RePt3O6 in Cmmm (lattice parameters set to MnPt3O6 values) was studied in r2SCAN meta-GGA, where its mean distance to the nearest neighbour equals 2.036 Å. BiVSe4 in Pnna (lattice parameters set to BiTaSe4 values) was studied in GGA-PBEsol, where its mean distance to the nearest neighbour equals 2.504 Å and its mean distance from the V site to its 6 nearest neighbours equals 2.521 Å. Within HSE06 hybrid DFT, AgHg2GaS2Se2 in Cm (lattice parameters set to AgCd2GaS2Se2 values) is found to have a mean distance to the nearest neighbour of 2.443 Å and a mean distance from the Hg site to its 4 nearest neighbours of 2.635 Å. Nb2Co2GeGa in Pmc21 (lattice parameters set to Nb2Co2GeSi values) was studied in r2SCAN meta-GGA, where its mean distance to the nearest neighbour equals 2.417 Å and its mean distance from the Ga site to its 9 nearest neighbours equals 2.513 Å. h-WO3 in P6/mmm (+3.38% [1-100]/[0001] shear strain) was studied in HSE06 hybrid DFT, where its mean distance to the nearest neighbour equals 1.897 Å, its shortest distance from O to its first shell of neighbours equals 1.895 Å and its longest distance from O to its first shell of neighbours equals 1.898 Å. Cr4Mo3 in C2/m (+2.25% biaxial strain in the (001) plane, other dimensions held) was studied in r2SCAN meta-GGA, where its mean distance to the nearest neighbour equals 2.586 Å, its shortest distance from Mo to its first shell of neighbours equals 2.610 Å and its longest distance from Mo to its first shell of neighbours equals 3.067 Å. Within HSE06 hybrid DFT, ordered Ga0.625Al0.375P in Amm2 (under uniaxial strain of -3% in the [001] direction, other dimensions fixed) is found to have a mean distance to the nearest neighbour of 2.342 Å, a shortest distance from Ga to its first shell of neighbours of 2.342 Å and a longest distance from Ga to its first shell of neighbours of 2.346 Å. Within GGA-PBEsol, Cd2SnSeTe2 in Immm (lattice parameters set to Pb2SnSeTe2 values) is found to have a mean distance to the nearest neighbour of 3.087 Å and a mean distance from the Cd site to its 6 nearest neighbours of 3.127 Å.